Simulation summary

## amorphous SiO2 with 4.1 OH per nm², etch step (*O)3Si(OH) + HF(g) + NH3(g) → (*O)2SiF(OH) + *OH + NH3(g) (HF breaking the Si-O back bond, with NH3 as the proton's relay), at a site where one Si atom starts bonded to O at 1.60, O at 1.63, O at 1.64, O at 1.64 Å, 1.45 nm² cell
HSE06-D3(BJ)//r²SCAN+rVV10 results
remark: not checked against measurements; a better way to the gas may need less; one patch of a glass that a learned potential made; one site of one small amorphous model; the surface is metastable, as it has a lower form
energy of the desorbed gaseous product relative to its adsorbed state: 0.71 eV

## Si(110), with one H on each top Si atom, etch step (*Si)(*SiH)2SiH + HCl(g) → (*Si)(*SiH)2SiCl + H2(g) (HCl replacing H), 1.25 nm² cell
rev-vdW-DF2//r²SCAN+rVV10 results
remark: not checked against measurements; includes a rearrangement after desorption
energy required to desorb the volatile reaction product: -0.75 eV